Computed values

## intermetallic Ti4MnPd3 in #123
DFT-r2SCAN results
remark: doubtful: the cells may be in different spin or electronic states, so their differences needn't come from the stated change
density of states within about 0.2 eV of the Fermi level: 1.044 states/eV per atom

## MnAu8Cu2 in C2/m, +1.5% biaxial strain in the (100) plane
DFT-PBEsol results
lattice constant a: 13.96 Å
lattice constant b: 4.097 Å
lattice constant c: 6.479 Å
density: 16.70 g/cm³
mean distance to the nearest neighbour: 2.698 Å
shortest distance from Au to its first shell of neighbours: 2.672 Å

## CaVAsO6 in #149
DFT-r2SCAN results
hole mass (harmonic mean over directions): 3.586 m_e

## Mo2IrAg2Pt3 in Pmm2, -2% uniaxial strain along [001]
DFT-HSE06 results
volume: 15.2 Å³/atom

## intermetallic Ta2CrMn in #225
DFT-PBEsol results
lowest optical phonon at the zone centre (negative if imaginary): 177.1 cm⁻¹

## LuScSi2 (lutetium scandium silicide) in #38
DFT-r2SCAN results
transverse speed of sound in a polycrystal: 3.493 km/s
elastic Debye temperature: 431.0 K

## HfScIr2 in P42/mmc
MS-B86bl results
density of states within about 0.4 eV of the Fermi level: 0.676 states/eV per atom

## intermetallic MnFe4Co3 in #25
DFT-HSE06 results
remark: doubtful: it relaxed to a cell whose proportions differ from the given one's by over 8%
net magnetic moment: 2.61 μB/atom